Task: estimate the r2SCAN meta-GGA result for interstitial O at the Σ23 (5 -14 3)/(-5 -13 6) asymmetric GB of bcc Mo, θ = 40.5° (site at rank 1 of 86 in descending stability according to a machine-learned interatomic potential, solute atoms per area 0.66 nm⁻²) (remark: not checked against measurements).
Answer: segregation energy, E_seg = E(segregated) − E(most stable site in bulk Mo) -2.51 eV